DFT results

Within r2SCAN, MgAl2SnN4 [P-421c] is found to have a bulk modulus of 166 GPa. Mg2FeCo5As2 [P4/mbm, #127] was studied in r2SCAN, where its bulk modulus equals 130 GPa. Within LDA, MgPd [Pnma] is found to have a bulk modulus of 106 GPa. CuZn2AlTe4 [I-42m, #121] was studied in r²SCAN+rVV10, where its bulk modulus equals 55 GPa. Within r2SCAN, CsZr5O2N4 [P-3m1, #164] is found to have a bulk modulus of 173 GPa. Within r2SCAN, SrLaHfIrO6 [Pc, #7] is found to have a bulk modulus of 188 GPa. MgRhSn2 [Cmcm] was studied in r2SCAN, where its bulk modulus equals 94 GPa. RbSc13Ti6S32 [P-1, #2] was studied in r²SCAN+rVV10, where its bulk modulus equals 40 GPa. Within r²SCAN+rVV10, Cu2ZnSnTe3Se [Cm] is found to have a bulk modulus of 57 GPa. Within r2SCAN, Gd5Pb3 [P63/mcm, #193] is found to have a bulk modulus of 57 GPa. Within r2SCAN, Ta2AlSi2 [P4/mbm, #127] is found to have a bulk modulus of 198 GPa. As2O5 [C2/c, #15] was studied in r²SCAN+rVV10, where its bulk modulus equals 58 GPa. Measurements on As2O5 (P212121) find a bulk modulus of 78.1 GPa.